Calculated properties

| Compound | Space group | Method | Reflectivity at 450 nm [%] | Reflectivity at 550 nm [%] | Reflectivity at 633 nm [%] | Reflectivity at 650 nm [%] |
|---|---|---|---|---|---|---|
| Sc₄AuGaC₂ | P-6m2 | DFT (r2SCAN) | 52 | 54 | 49 | 47 |
| NiAuAl₄ | P4/mmm | DFT (r2SCAN) | 41 | 36 | 75 | 79 |
| CuAu₂Zn₈ | C2/m | DFT (r2SCAN) | 64 | 66 | 76 | 78 |
| Sr₄LaIn₅ | P4/mmm | DFT (r2SCAN) | 60 | 59 | 64 | 64 |
| Y3RhPt2Ga2Sn | Amm2 | DFT (r2SCAN) | 48 | 49 | 45 | 44 |
| BaAu₂SnGe | P4/nmm | DFT (r2SCAN) | 45 | 54 | 54 | 54 |
| ordered Mg₂PdIn₀.₅Ga₀.₅ | P-6m2 | DFT (r2SCAN) | 51 | 58 | 61 | 61 |
| ScNb5C6 | C2/m | DFT (r2SCAN) | 35 | 33 | 39 | 41 |
| TiRhPdGe | I-4m2 | DFT (r2SCAN) | 53 | 54 | 52 | 52 |
| VW₃Mo₂ | Cmmm | DFT (r2SCAN) | 56 | 56 | 59 | 60 |
| CaY2Cu2 | P4/mbm | DFT (r2SCAN) | 44 | 62 | 66 | 67 |
| BiSc2WO8 | Cmmm | DFT (r2SCAN) | 18 | 20 | 16 | 15 |
| PdAs | Pnma | DFT (r2SCAN) | 54 | 64 | 67 | 68 |
| Sc₅ZrN₆ | C2/m | DFT (r2SCAN) | 29 | 19 | 11 | 10 |
| Mg₂TaRh₅B₂ | P4/mbm | DFT (r2SCAN) | 48 | 45 | 46 | 46 |
| Ti₂Pd₉Pt | P4/mmm | DFT (r2SCAN) | 63 | 65 | 66 | 66 |
| CuAg₆Zn₅ | Immm | DFT (r2SCAN) | 62 | 68 | 86 | 89 |
| LaYSi₃ | Cmcm | DFT (r2SCAN) | 40 | 51 | 55 | 56 |
| D019 YMg3 | P63/mmc | DFT (r2SCAN) | 55 | 64 | 67 | 66 |
| La₈As₃NSe₄ | R-3m | r²SCAN+rVV10 | 27 | 23 | 15 | 14 |
| Mg₆Pd₂Bi | Immm | DFT (r2SCAN) | 63 | 70 | 70 | 71 |
| La₆CBi₂ | Fm-3m | r²SCAN+rVV10 | 45 | 28 | 40 | 40 |
| Ca₃Ni₄Ge₂ | C2/m | DFT (r2SCAN) | 50 | 47 | 53 | 55 |
| Hf₈RhCu₃ | P4/mmm | DFT (r2SCAN) | 53 | 53 | 52 | 52 |
| Y₄PdTeSe₂ | P2/m | r²SCAN+rVV10 | 30 | 28 | 33 | 34 |
| Co₂NiSi | I-4m2 | DFT (r2SCAN) | 58 | 63 | 60 | 59 |
| YScAg₂ | Fm-3m | DFT (r2SCAN) | 25 | 47 | 54 | 57 |
| MgPtAu₄ | C2/c | DFT (r2SCAN) | 49 | 55 | 61 | 62 |
| BaSr₂Mg₂In₂ | R-3m | DFT (r2SCAN) | 47 | 50 | 53 | 52 |
| Y₂TiPd₉ | P4/mmm | DFT (r2SCAN) | 54 | 51 | 57 | 58 |
| PrAgSb₂ | P4/nmm | r²SCAN+rVV10 | 45 | 45 | 45 | 45 |
| Rh₂AuGa | P4/mmm | DFT (r2SCAN) | 58 | 58 | 55 | 55 |